First-principles data

* Ca2AlRhO5 (Cmc21): r²SCAN with spin–orbit coupling valence spin splitting 9 meV, valence spin splitting coefficient α 0.08 eV Å, conduction spin splitting 4 meV
* Ca2YCu9 (R-3m): r²SCAN states at the Fermi level 0.49 per eV per atom
* La6PdTe2 (P-62m): r²SCAN+rVV10 mean Bader basin volume (La) 28.9 Å³, mean Bader basin volume (Pd) 30.7 Å³, mean Bader basin volume (Te) 37.7 Å³
* Ni2As2O7 (nickel diarsenate) (P1): r²SCAN+U electrons per atom (filled shells, Ni 3d) 8.2, band centre from the valence band top (filled shells, Ni 3d) -2.35 eV, electrons per atom (filled shells, As 4s) 0.5, band centre from the valence band top (filled shells, As 4s) -9.18 eV, electrons per atom (filled shells, As 4p) 1.2, band centre from the valence band top (filled shells, As 4p) -5.38 eV
* C21H21ClO3Sn (R3): r²SCAN+rVV10 electrons per atom (filled shells, Sn 5s) 1.1, band centre from the valence band top (filled shells, Sn 5s) -7.28 eV, electrons per atom (filled shells, Sn 5p) 1.5, band centre from the valence band top (filled shells, Sn 5p) -2.74 eV, electrons per atom (filled shells, H 1s) 0.7, band centre from the valence band top (filled shells, H 1s) -5.26 eV
* K6BaCl8 (Fm-3m): r²SCAN+rVV10 shifted to the HSE06 gap refractive index at long wavelengths 1.55, electronic permittivity 2.39, refractive index at 589 nm 1.56, Abbe number 48, onset of direct absorption at 1 per μm 6.65 eV, calculated onset above band gap 0.01 eV
* CoPt9In2 (P4/mmm): r²SCAN log moment slope with log volume 0.57, hydrostatic bulk modulus 226 GPa
* NaTl3V2Cl9 (C2/m): r²SCAN+U+rVV10 states at Fermi level with spin-orbit coupling 0.23 per eV per atom
* Sr2La4Sb3O2 (I4/mmm): r²SCAN+rVV10 mean Bader basin volume (Sr) 21.4 Å³, mean Bader basin volume (La) 23.5 Å³, mean Bader basin volume (Sb) 50.0 Å³, mean Bader basin volume (O) 15.1 Å³
* BaIn2P2 (P21/c): r²SCAN+rVV10 field gradient Vzz (Ba) 3.91 ×10²¹ V/m², field gradient's asymmetry (Ba) 0.86, quadrupole coupling size (Ba) 22.3 MHz, highest NQR line (Ba) 12.5 MHz
* Li3SrCuN2 (I41md): r²SCAN energy above hull 18 meV/atom, cohesive energy 3.35 eV/atom, density 3.52 g/cm³
* NbCuZn (P21/m): r²SCAN plasma frequency 5.01 eV, rms Fermi velocity 5.22 ×10⁵ m/s, resistivity times mean free path 10.9 ×10⁻¹⁶ Ω m², lowest plasma frequency 4.15 eV, highest plasma frequency 5.40 eV, resistivity times mean free path along best axis 9.15 ×10⁻¹⁶ Ω m²
* K3CrRh2Se6 (C2/m): r²SCAN shifted to the HSE06 gap refractive index at long wavelengths 2.90, electronic permittivity 8.41, refractive index at 589 nm 3.63, birefringence at long wavelengths 0.521, birefringence at 589 nm 0.928, onset of direct absorption at 1 per μm 2.20 eV
* TbTmCF2 (P3m1): r²SCAN hole mass (in the ab plane) 1.7 m_e, hole mass (along c) 15 m_e
* LiAg2Br2Cl (Cmc21): r²SCAN+rVV10 calculated least direct gap 2.43 eV
* Nb2Co3Ni3 (Pmmm): r²SCAN formation energy -0.12 eV per atom